| Crystal | Symmetry | Functional | Computed band gap [eV] |
|---|---|---|---|
| dolomite-type BaB2TiO6 | R-3, No. 148 | GW (G0W0 from PBE) | 4.65 |
| Na6NAs | P-6m2, No. 187 | PBE0 | 0.41 |